## amorphous phase of In-Ga-Zn-O with 4:2:3 cation stoichiometry, Zn atom (bonded to 3 O; to 4 O without the defect; 1.94 Å from the defect) at an O vacancy holding one H (charge -1; as H on metal; the missing O was bonded to 1 In, 1 Ga and 2 Zn; nearest metals Ga at 1.7 Å, Zn at 1.9 Å, Zn at 1.9 Å, In at 2.6 Å and Ga at 3.2 Å)
LAK on r²SCAN geometries results
remark: such values missed their lab check; a learned potential made the glass; metals trap two of the electrons, and in HSE06 such forms are almost never as stable as charge +1
quadrupole coupling C_Q of ⁶⁷Zn: 27.8 MHz

## 2H-MoSe₂ (space group #194), cadmium-for-molybdenum substitution (Cd_Mo)
r²SCAN+rVV10 results
distance from the Cd atom to its nearest neighbour, Se (charge +1): 2.69 Å
displacement of the Cd atom from the lattice site (charge +1): 0.18 Å

## fluorinated anatase TiO2(101), with 5.2 terminal F and 5.2 bridging F per nm², after adsorbing 0.9 HF per nm², reaction HF(g) → HF(surface, split or whole), A = 1.16 nm² per surface cell
r²SCAN+rVV10 results
remark: not checked against measurements
mean reaction energy (from zero up to this coverage): -0.25 eV

## near-interface oxygen vacancy in a-La₂O₃/a-HfO₂, 0.5 Å into the amorphous La2O3 from interface 1, total charge 0, reaction: the O vacancy + H2 → 2 H on its cations
r²SCAN+rVV10 results
remark: one path at one site in one model; the H2 is bound to the site; not checked against measurements
energy of the final state relative to the neutral site alone and H2 in the gas: -2.22 eV

## NiGe (space group #62), MnP-type, b < a < c, uniaxial tension along [001], all other stress components relaxed
r2SCAN meta-GGA results
transverse strain (perpendicular to the load and to [100], at 1% tensile strain): -0.4 %
transverse strain (perpendicular to the load and to [100], at 2.5% tensile strain): -1.0 %
transverse strain (perpendicular to the load and to [100], at 5% tensile strain): -2.2 %
transverse strain (perpendicular to the load and to [100], at 6.2% tensile strain): -2.3 %
transverse strain (perpendicular to the load and to [100], at 6.9% tensile strain): -2.3 %
transverse strain (perpendicular to the load and to [100], at 7.5% tensile strain): -2.2 %

## alpha-Al₂O₃, magnesium–nitrogen complex (Mg_Al–N_O), charge -1, spin 1/2, about C1 symmetry, nucleus: Al with 1 N at 1.86 Å and 5 O at 1.86 to 2.01 Å, 1.86 Å from the atom with the most spin
r²SCAN on HSE06 geometries results
quadrupole coupling eQVzz/h of ²⁷Al: -9.13 MHz
net spin on the atom (in its Voronoi cell): -0.002 electrons

## third transition state in the aqueous cleavage of the Ge-O bond of Ge(OH)F2-OSiH3 (a cluster model of SiGe's oxide) by HF2⁻, 3 further explicit waters, etchant at 1 mol/L, associative path; at this point: H transfer
B3LYP-D4/C-PCM results
Ge-O distance (bond to the leaving group): 1.971 Å
magnitude of the imaginary frequency: 476 cm-1

## transition state of the gas-phase oxygen transfer Ru(cymene) + N2O → RuO(cymene) + N2, triplet path, step 1 of 2; cymene: p-cymene
ωB97X-D3(BJ) results
N-O distance (bond that the reaction breaks): 1.24 Å
N-O Mayer bond order (bond that the reaction breaks): 1.51
Ru-O distance (bond that the reaction forms): 3.29 Å
Ru-O Mayer bond order (bond that the reaction forms): 0.08